Crystal  System  Method  Remark  Energy of adsorption, negative when adsorption is favorable [eV]
cyclohexene adsorbed on α-cristobalite SiO2(101) with 4.9 single silanols per nm²  molecular adsorption, coverage 0.61 nm⁻²  ωB97M-V//r2SCAN+rVV10  the same calculation in r2SCAN+rVV10 missed its lab check  -0.61